Formula  Symmetry  Case  Method  Remark  net magnetization [Bohr magnetons per atom]
rhombohedral CaNi4O8  R-3m  (0001)-plane biaxial strain: +1.5%, cell clamped out of plane  r2SCAN  -  0.15
triclinic MnO4W  P-1  -  r2SCAN  not the ground state; doubtful: two programs disagree under PBEsol  0.83
tetragonal CoNbTi4  P4/mmm  -  HSE06  -  0.16
Nb3Fe3Ni3InGa2  Imm2  -  PBEsol  -  0.40